{"formula": "trigonal NaLa3Fe2O9 (sodium lanthanum iron oxide)", "sg": "P3c1", "xc": "r2SCAN+U", "remark": "the magnetic order is undecided", "magnetic moment [μB per atom]": 0.00}
{"formula": "TlScS2", "sg": "P63/mmc", "xc": "r2SCAN meta-GGA", "magnetic moment [μB per atom]": 0.00}
{"formula": "Ag4Hf3O8", "sg": "R-3m", "xc": "DFT (PBE)", "magnetic moment [μB per atom]": 0.00}
{"formula": "hexagonal SnSe (tin selenide)", "sg": "P63mc", "xc": "r2SCAN meta-GGA", "magnetic moment [μB per atom]": 0.00}
{"formula": "hexagonal SrYb2F6 (strontium ytterbium fluoride)", "sg": "P-6", "xc": "r2SCAN+rVV10", "magnetic moment [μB per atom]": 0.00}
{"formula": "orthorhombic FeF2 (iron fluoride)", "sg": "Pbca", "measured": "FeF2 (amorphous): saturation moment per atom = 1.3 μB (film, approximate; saturated at high field, below 21 K, magnetization)", "xc": "r2SCAN+U", "magnetic moment [μB per atom]": 0.00}
{"formula": "RhSi", "sg": "Pm-3m", "xc": "r2SCAN meta-GGA", "magnetic moment [μB per atom]": 0.00}
{"formula": "orthorhombic KY2NiO5 (potassium yttrium nickel oxide)", "sg": "Pnma", "xc": "r2SCAN+U", "remark": "the magnetic order is undecided", "magnetic moment [μB per atom]": 0.11}
{"formula": "tetragonal Na2CdSiO4", "sg": "I-42m", "xc": "r2SCAN meta-GGA", "magnetic moment [μB per atom]": 0.00}
{"formula": "orthorhombic CdThF6 (cadmium thorium fluoride)", "sg": "Cmmm", "xc": "r2SCAN meta-GGA", "magnetic moment [μB per atom]": 0.00}
{"formula": "tetragonal CdCrF4 (cadmium chromium fluoride)", "sg": "I4/mcm", "xc": "r2SCAN+U", "remark": "the magnetic order is undecided", "magnetic moment [μB per atom]": 0.67}
{"formula": "cubic Li6PdI8 (lithium palladium iodide)", "sg": "Fm-3m", "xc": "r2SCAN+rVV10", "magnetic moment [μB per atom]": 0.00}
{"formula": "tetragonal K3Ba2Pd2Cl11 (potassium barium palladium chloride)", "sg": "I4/mmm", "xc": "r2SCAN+rVV10", "magnetic moment [μB per atom]": 0.00}
{"formula": "orthorhombic CsKSr2Cl6 (cesium potassium strontium chloride)", "sg": "Pmc21", "xc": "r2SCAN+rVV10", "magnetic moment [μB per atom]": 0.00}
{"formula": "rhombohedral Cu3Te2 (copper telluride)", "sg": "R-3m", "xc": "rev-vdW-DF2", "magnetic moment [μB per atom]": 0.00}
{"formula": "orthorhombic RaBaSiSeS3", "sg": "Pnma", "xc": "r2SCAN+rVV10", "magnetic moment [μB per atom]": 0.00}
{"formula": "orthorhombic TiSnSb (titanium tin antimonide)", "sg": "Fddd", "xc": "DFT (PBE)", "magnetic moment [μB per atom]": 0.00}
{"formula": "pyrochlore-type WO3", "xc": "DFT (PBE)", "magnetic moment [μB per atom]": 0.00}
{"formula": "orthorhombic Ba3Ni2F10 (barium nickel fluoride)", "sg": "Amm2", "xc": "r2SCAN meta-GGA", "magnetic moment [μB per atom]": 0.00}
{"formula": "hexagonal LaHBr2", "sg": "P63/mmc", "xc": "DFT (PBE)", "magnetic moment [μB per atom]": 0.00}
{"formula": "HfZrOs4", "sg": "P-3m1", "xc": "r2SCAN meta-GGA", "magnetic moment [μB per atom]": 0.00}
{"formula": "rhombohedral In2SnTe2 (indium tin telluride)", "sg": "R-3m", "xc": "r2SCAN+rVV10", "magnetic moment [μB per atom]": 0.00}
{"formula": "Sr3B4O6F6", "sg": "C2", "xc": "HSE06 hybrid DFT", "magnetic moment [μB per atom]": 0.00}
{"formula": "tetragonal BaBiO2Cl", "sg": "P4/mmm", "xc": "r2SCAN+rVV10", "magnetic moment [μB per atom]": 0.00}